First-principles data

Q: What does HSE06 on r²SCAN geometries give for an H atom (of a hydroxyl; nearest O at 0.987 and 1.71 Å; its O has Zn at 1.99 Å (which has 4 O), In at 2.15 Å (5 O), Zn at 2.32 Å (5 O)) at interstitial H (charge +1; as a hydroxyl; nearest metals Zn at 2.3 Å, Zn at 2.4 Å, In at 2.7 Å, Zn at 2.9 Å and In at 2.9 Å) in amorphous InZnO_x (In/Zn = 2/1) (remark: such values missed their lab check, which had only other elements; a learned potential made the glass)?
A: The C_Q (e²qQ/h) of ²H is 0.227 MHz and the quadrupole asymmetry parameter η is 0.04.